orthorhombic ZnPbHg₂SeTe₃ (space group #25), same cell size and shape as ZnCdHg₂SeTe₃ by M05-2X -> calculated lowest direct bandgap 3.477 eV